Simulation summary

RhSr$_{3}$Ge$_{3}$ in Cmcm, No. 63 was studied in r²SCAN, where its shortest Rh–Ge bond length equals 2.60 Å, its shortest Ge–Ge bond length equals 2.76 Å and its shortest Sr–Ge bond length equals 3.17 Å.
NbEuCeSrO$_{6}$ in P$\bar{1}$, No. 2 was studied in r2SCAN+U, where its shortest Nb–O bond length equals 2.00 Å, its shortest Ce–O bond length equals 2.35 Å, its shortest Eu–O bond length equals 2.45 Å and its shortest Sr–O bond length equals 2.48 Å.
TiBa$_{7}$N$_{6}$ in Pbcn, No. 60 was studied in r²SCAN, where its shortest Ti–N bond length equals 1.95 Å and its shortest Ba–N bond length equals 2.58 Å.
Al$_{5}$Pd$_{3}$Y$_{2}$ in Ibam, No. 72 was studied in r²SCAN, where its shortest Pd–Al bond length equals 2.48 Å and its shortest Y–Al bond length equals 3.12 Å.
Within r²SCAN, AuIr$_{2}$RhLa$_{6}$ in R3, No. 146 is found to have a shortest La–Ir bond length of 2.88 Å, a shortest La–Rh bond length of 2.90 Å and a shortest La–Au bond length of 3.08 Å.
Within r²SCAN, PdMgCuO$_{4}$ in Imma, No. 74 is found to have a shortest Cu–O bond length of 1.97 Å, a shortest Mg–O bond length of 1.98 Å and a shortest Pd–O bond length of 2.00 Å.
Within r²SCAN, In$_{3}$ZnZr$_{5}$ in P6$_{3}$/mcm, No. 193 is found to have a shortest Zr–Zn bond length of 2.78 Å, a shortest Zr–In bond length of 2.95 Å and a shortest Zr–Zr bond length of 2.97 Å.
Within r²SCAN, Zr3Cu2Zn in Cmmm is found to have a shortest Zr–Cu bond length of 2.75 Å and a shortest Zr–Zn bond length of 2.85 Å.
Within r2SCAN+rVV10, RbNbSe3 in Cmc21 is found to have a shortest Nb–Se bond length of 2.42 Å and a shortest Rb–Se bond length of 3.62 Å.
Within r²SCAN, Np$_{2}$AsON in P3m1, No. 156 is found to have a shortest Np–N bond length of 2.29 Å, a shortest Np–O bond length of 2.31 Å and a shortest Np–As bond length of 2.94 Å.
Co$_{3}$La$_{7}$ in P6$_{3}$mc, No. 186 was studied in r²SCAN, where its shortest La–Co bond length equals 2.74 Å.
Within r²SCAN, V$_{2}$ULi$_{2}$Se$_{6}$ in C2/m, No. 12 is found to have a shortest V–Se bond length of 2.58 Å, a shortest Li–Se bond length of 2.72 Å and a shortest U–Se bond length of 2.75 Å.
ZnAuAg$_{2}$Ba in Imm2, No. 44 was studied in r²SCAN, where its shortest Ag–Ag bond length equals 2.70 Å, its shortest Au–Zn bond length equals 2.70 Å and its shortest Ba–Au bond length equals 3.51 Å.
Ti$_{4}$CaS$_{8}$ in C2/m, No. 12 was studied in r²SCAN, where its shortest Ti–S bond length equals 2.40 Å and its shortest Ca–S bond length equals 2.81 Å.
Within r²SCAN, FrGaS$_{2}$O$_{8}$ in P$\bar{3}$, No. 147 is found to have a shortest S–O bond length of 1.45 Å, a shortest Ga–O bond length of 1.96 Å and a shortest Fr–O bond length of 3.15 Å.
PuO3 in Pm-3m was studied in r²SCAN, where its shortest Pu–O bond length equals 2.05 Å.